Computed values

crystal; system; theory; remark; co-adsorption energy of both molecules before reaction (negative if bound) [eV]; reaction energy (from the separated reactants to the separated products) [eV]; reaction energy (from the separated reactants to the adsorbed products, before desorption) [eV]; desorption energy of both gaseous products [eV]
a-SiO2 surface at a coverage of 4.1 F nm⁻²; "etch step (*O)SiF3 + HF(g) + HF(g) → *OH + HF(g) + SiF4(g) (HF breaking the last Si-O back bond, with a second HF as the proton's relay; once the site has reacted with 2 HF), at the silicon atom originally bound to fluorine at 1.56, 1.57 and 1.57 Å and to oxygen at 1.60 Å, with the 1.60 Å bond being cleaved, 1.45 nm² slab model"; HSE06-D3(BJ)//r²SCAN+rVV10 with a CCSD(T) cluster correction; "not checked against measurements; one patch of a glass that a learned potential made; one site of one small amorphous model; the surface is metastable, as it has a lower form"; -0.89; 0.02; -0.46; 0.48